α-quartz SiO2(0001) with 9.7 geminal silanols per nm², after adding 2.8 HCl per nm², one impact of a neutral 25 eV Ar atom, incident along the normal, on a line that passes 1.88 Å from Cl 2.1 Å above the top and 0.48 Å from H 0.6 Å above the top, slab at 0 K, depths below the host's highest atom, negative above it by r²SCAN molecular dynamics (remark: the total energy wasn't well conserved; one trajectory, not a mean) → ΔE_pot(t = 1.2 fs) -0.01 eV, ΔE_pot(t = 7.1 fs) 0.03 eV, ΔE_pot(t = 13 fs) 0.39 eV, ΔE_pot(t = 19 fs) 1.68 eV, ΔE_pot(t = 25.1 fs) 3.19 eV, ΔE_pot(t = 31.5 fs) 3.21 eV
initially clean TiN(100) in which N is replaced by 2 O, 11.2 per square nanometre, recoil ejection of TiO from the surface, kick along the outward normal to the group TiO as a whole with ligands that it shared with its neighbours, which has 4 Ti-O and 2 O-Ti bonds to the surface and whose Ti lies 0.44 Å below the highest atom, 0.71 nm² cell at 0 K, one trajectory after a recoil of 11.08 eV by r²SCAN molecular dynamics → ΔE_pot(t = 111.62 fs) 8.87 eV, ΔE_pot(t = 148.1 fs) 8.98 eV, ΔE_pot(t = 190.21 fs) 8.55 eV
hydroxylated monoclinic HfO2(001), with 7.6 bridging OH per nm², then modified (OH replaced by Br: 3.8 per nm²), recoil ejection of HfBr from the surface, kick along the outward normal to the group HfBr as a whole with ligands that it shared with its neighbours, which has 5 Hf-O and 1 Br-Hf bonds to the surface and whose Hf lies 2.60 Å below the highest atom, 1.06 nm² cell at 0 K, one trajectory after a recoil of 11.91 eV by r²SCAN molecular dynamics (remark: may be off, as the trajectory didn't conserve energy well) → ΔE_pot(t = 253.3 fs) 8.51 eV, ΔE_pot(t = 313.3 fs) 8.26 eV, ΔE_pot(t = 368.52 fs) 8.20 eV, ΔE_pot(t = 424.74 fs) 9.00 eV, ΔE_pot(t = 499.67 fs) 8.59 eV, ΔE_pot(t = 595.02 fs) 9.18 eV
Si(110), with one H on each top Si atom, then modified (added HCl: 4.8 per nm²), recoil ejection of Cl from the surface, kick along the outward normal to the Cl atom, which has 1 Cl-Si bond to the surface and is outermost, 1.25 nm² cell at 0 K, one trajectory after a recoil of 4.766 eV by r²SCAN molecular dynamics → ΔE_pot(t = 10.27 fs) 0.63 eV, ΔE_pot(t = 22.5 fs) 1.57 eV, ΔE_pot(t = 37.9 fs) 2.28 eV, ΔE_pot(t = 62.1 fs) 2.69 eV, ΔE_pot(t = 106.1 fs) 3.43 eV, ΔE_pot(t = 178.22 fs) 3.30 eV
amorphous Al₂O₃ (bare surface), one impact of a neutral 50 eV Ar atom, incident along the normal, on a line that passes 0.79 Å from O 0.6 Å below the top and 0.88 Å from Al 1.2 Å below the top, slab at 0 K, depths below the host's highest atom, negative above it by r²SCAN molecular dynamics (remark: one trajectory, not a mean; a learned potential made the glass) → ΔE_pot(t = 31.6 fs) 17.94 eV, ΔE_pot(t = 52.6 fs) 27.52 eV, ΔE_pot(t = 79.8 fs) 29.62 eV, ΔE_pot(t = 101.3 fs) 25.58 eV, ΔE_pot(t = 139.3 fs) 22.11 eV, ΔE_pot(t = 157.9 fs) 20.51 eV